{"formula": "monoclinic Pd2Ni2VHf2As4", "sg": "Pm, #6", "xc": "DFT (r2SCAN)", "cell volume per atom [Å3/atom]": 16.3}
{"formula": "MnFe4Ir15", "sg": "P4/mmm", "xc": "DFT (r2SCAN)", "cell volume per atom [Å3/atom]": 13.8}
{"formula": "triclinic FeZnO3", "sg": "P-1, #2", "xc": "r2SCAN+U", "electron effective mass at 21° from the normal to the ac plane [m_e]": 2.4, "electron effective mass m_e* at 5° from c [m_e]": 8.3, "effective mass of electrons at an angle of 3° to the normal of the (100) plane [m_e]": 20}
{"formula": "rhombohedral Pu3PaLi4S8", "sg": "R-3m, #166", "xc": "DFT (r2SCAN)", "cell volume per atom [Å3/atom]": 21.6}
{"formula": "NiTe", "sg": "R3m", "xc": "DFT (r2SCAN)", "absorption cross section per unit volume of a small sphere in water from 400 to 700 nm [μm²/μm³]": 21, "absorption cross section per unit volume of a small sphere in water from 700 to 1350 nm [μm²/μm³]": 4.6}
{"formula": "tetragonal Zn2Rh4TiZr", "sg": "P4/mmm, #123", "xc": "DFT (r2SCAN)", "average partial charge on zirconium by Bader partitioning [e]": 1.71, "average partial charge on titanium by Bader partitioning [e]": 1.55, "average partial charge on rhodium by Bader partitioning [e]": -0.94, "average partial charge on zinc by Bader partitioning [e]": 0.25}
{"formula": "rhombohedral MoSc3Na4O8", "sg": "R-3m, #166", "xc": "r2SCAN+U", "Curie–Weiss θ [K]": -29}
{"formula": "hexagonal PtCa2Ge3", "sg": "P6/mmm, #191", "xc": "DFT (r2SCAN)", "unscreened Drude plasma frequency ħω_p [eV]": 3.32, "minimum unscreened ħω_p over polarizations [eV]": 2.99, "energy of the lowest-lying plasmon [eV]": 1.33, "photon-energy span of the clear window above the plasmon [eV]": 0.31, "fraction of incident sunlight absorbed by an opaque specimen [%]": 52, "daylight transmission at 10 nm thickness [%]": 25}
{"formula": "tetragonal GaAu2MgSr", "sg": "I-4m2, #119", "xc": "DFT (r2SCAN)", "width of the hyperbolic frequency range [eV]": 0.00, "mean ε2 over 800–2500 nm (interband only, no Drude term)": 39}
{"formula": "Y4AlSbS9", "sg": "Aea2", "xc": "r2SCAN shifted to the HSE06 gap", "threshold energy for direct absorption of 1 per micrometer [eV]": 3.28, "calculated absorption edge offset above E_g [eV]": 0.09, "threshold energy for direct absorption of 10 per micrometer [eV]": 3.50, "α_direct at λ = 589 nm [per μm]": 0.00, "ideal solar cell efficiency η (thickness L = 0.5 μm, direct absorption) [%]": 2.3}
{"formula": "orthorhombic SnNiS", "sg": "Pca21, #29", "xc": "DFT (r2SCAN)", "average Bader volume of Ni [Å3]": 12.5, "average Bader volume of Sn [Å3]": 19.5, "average Bader volume of S [Å3]": 19.0}
{"formula": "EuCuIn4", "sg": "Cmcm", "xc": "DFT (r2SCAN)", "C11 [GPa]": 95.2, "C12 [GPa]": 30.6, "C13 [GPa]": 45.0, "C22 [GPa]": 102, "C23 [GPa]": 29.6, "C33 [GPa]": 87.4}
{"formula": "tetragonal Ga2IrRhCa", "sg": "I-4m2, #119", "xc": "DFT (r2SCAN)", "shear modulus [GPa]": 44.2, "Young's modulus (Y) [GPa]": 117, "Poisson's ratio": 0.32, "calculated density [g/cm³]": 8.69, "modulus of hydrostatic compression [GPa]": 109, "A_U": 0.28}
{"formula": "La3MgAl", "sg": "Cmcm", "xc": "DFT (r2SCAN)", "PDOS(E_F) of lanthanum 5d orbitals per eV per atom of La": 0.76, "PDOS(E_F) of lanthanum 4f orbitals per eV per atom of La": 0.092, "PDOS(E_F) of aluminum 3p orbitals per eV per atom of Al": 0.34}
{"formula": "monoclinic ZrPuCa2N4", "sg": "P2/m, #10", "xc": "DFT (r2SCAN)", "hole mass 5° off the a-axis [m_e]": 0.62, "m_h* along b [m_e]": 1.4, "m_h at 5° to the (001) plane normal [m_e]": 3.4}
{"formula": "Cs2C2", "sg": "P-62m", "xc": "DFT (r2SCAN)", "effective mass of holes in the a–b plane [m_e]": 5.8, "effective mass of holes in the c direction [m_e]": 1.1}